* Sr2Au2SbP (P-6m2): r2SCAN+rVV10 n(P 3p) per atom summed over filled states 4.4, occupied P 3p band center relative to the Fermi level -3.46 eV
* monoclinic BaCmCl₅ (C2/c, #15): r2SCAN+rVV10 n(Ba 5p) per atom summed over filled states 6.0, Ba 5p-band center vs. VBM (occupied states) -11.18 eV, per-atom curium 6d orbital population (occupied states) 1.7, per-atom curium 5f orbital population (occupied states) 7.1, occupied Cm 5f band center relative to the VBM -1.62 eV, n(Cl 3p) per atom summed over filled states 5.5
* monoclinic K₂O₁₂Se₄Zn₃ (C2/c, #15): r2SCAN n(K 3p) per atom summed over filled states 6.0, K 3p-band center vs. VBM (occupied states) -11.33 eV, n(Zn 3d) per atom summed over filled states 9.9, Zn 3d-band center vs. VBM (occupied states) -4.29 eV, n(Se 4p) per atom summed over filled states 2.1, Se 4p-band center vs. VBM (occupied states) -4.67 eV
* monoclinic GaNa₂O₄Rh (P2/m, #10): r2SCAN n(Ga 4s) per atom summed over filled states 0.6, Ga 4s-band center vs. VBM (occupied states) -6.50 eV, n(Ga 4p) per atom summed over filled states 0.7, Ga 4p-band center vs. VBM (occupied states) -5.06 eV, n(Rh 4d) per atom summed over filled states 7.4, Rh 4d-band center vs. VBM (occupied states) -2.17 eV